DFT results

Np2Se4S in P42/nmc, no. 137 | r²SCAN | theoretical density: 8.51 g/cm3 | energy above the lowest-energy combination of other phases: 13 meV per atom | cohesive energy (E_coh): 4.60 eV per atom | electronic DOS g(E_F): 0.78 per eV per atom
Ca3AlAs3 in Pnma, no. 62 | r²SCAN | magnetic moment: 0.00 Bohr magnetons per atom
CsNaCdTe2 in Cmme | HSEsol | theoretical VBM–CBM gap: 2.43 eV
ScIrSn in P-62m | r²SCAN | theoretical density: 10.47 g/cm3 | energy above the lowest-energy combination of other phases: -38 meV per atom | cohesive energy (E_coh): 5.66 eV per atom | electronic DOS g(E_F): 0.45 per eV per atom
K2Zn3SiAs4 in C222, no. 21 | DD-r2SCANH with spin-orbit coupling | DD-r²SCANH E_g(min. direct) − E_g(fundamental): 0.01 eV
Bi4O5Se in P-1, no. 2 | GGA-PBEsol | volume: 17.6 A^3/atom
TiRhPd2 in P4/mmm, no. 123 | r²SCAN | modulus of elasticity in shear: 99 GPa | E: 257 GPa
Th2NiC2 in I4/mmm | r2SCAN+rVV10 | ΔH_f: -0.47 eV per atom